Task: estimate the HSE06 result for Pr2Ag2O5 (C2/m).
Answer: net moment 0.4 μB per atom

Task: estimate the SCAN+rVV10 result for a (010) film of CaPb2Te3 (about 10 Å thick, with Zn for the outermost Ca).
Answer: ionization potential 4.7 eV

Q: What does WC give for gallium substituting for zinc in tetragonal Ca2Ag5Zn2 (#123) (1 out of 8) (remark: doubtful: it includes the strain energy of another functional's geometry)?
A: The substitution energy is -0.4 eV.

Q: What does SevenNet-0 (machine-learned potential) give for monoclinic Mn2Co8Al3In3 (#6)?
A: The energy of formation is -0.2 eV per atom.

Task: estimate the OFR2 result for orthorhombic Ca2Ni (#62).
Answer: density of states within about 0.4 eV of the Fermi level 0.839 states/eV per atom

Q: What does HSE06 give for a (001) film of MoCoGe (thickness ≈ 14 Å, indices referred to the ordered cell)?
A: The calculated band gap is 0.0 eV.

Task: estimate the r2SCAN result for a neutral vacancy on the antimony sublattice in rhombohedral Y2SbTe (#166) (28 atoms/cell).
Answer: density of states within about 0.4 eV of the Fermi level 0.457 states/eV per atom

Task: estimate the r2SCAN result for the hexagonal Co5Ge3 (10-11) surface (#193) (3.7 Å thick film).
Answer: net moment 1.0 μB per atom

Task: estimate the PBEsol result for the orthorhombic CdZn4S5 (100) surface (#44) (5.8 Å thick film).
Answer: surface energy 0.5 J/m²

Task: estimate the PBEsol result for magnesium substituting for tin in hexagonal Ti4C2GeSn (#187) (1 out of 4).
Answer: density of states within about 0.4 eV of the Fermi level 0.413 states/eV per atom

Q: What does HSE06 give for a (110) film of MnFe2PdNi2 (thickness ≈ 7 Å, indices referred to the ordered cell)?
A: The density of states within about 0.2 eV of the Fermi level is 0.291 states/eV per atom, the spin polarisation near the Fermi level is -31.29 % and the largest spin moment on one atom is 4.265 μB.

Task: estimate the MACE-MPA-0 (machine-learned potential) result for Cu6GaSn (P-6m2).
Answer: volume 14 Å³ per atom

Q: What does LDA give for Ge substituting for N (site 5 of 6) in BaN6 (P21/m) (1 in 48) (remark: doubtful: it includes the strain energy of another functional's geometry)?
A: The substitution energy is 4.7 eV.

Task: estimate the r2SCAN result for tetragonal TaIr3Si2 (#123).
Answer: volume 14 Å³ per atom

Task: estimate the PBEsol result for the monoclinic Sc2RuGeSi (010) surface (#12) (6.1 Å thick film).
Answer: surface energy 2.1 J/m²

Task: estimate the r2SCAN result for phosphorus substituting for carbon (site 2 of 5) in monoclinic SnSi4C5 (#8) (1 out of 15).
Answer: calculated widest gap near the Fermi level 1.286 eV and calculated gap between filled and empty levels 0.000 eV